DFT results

compound  space group  theory  incompressibility [GPa]
Li4FeF7  F-43m, No. 216  DFT-PBE  55
Mg2ScGa3O8  R-3m, No. 166  SevenNet-l3i5 (machine-learned potential)  152
TaRu2Co3  P3m1, No. 156  MACE-MPA-0 (machine-learned potential)  214
B3PAsSb  Cm  DFT-PBEsol  135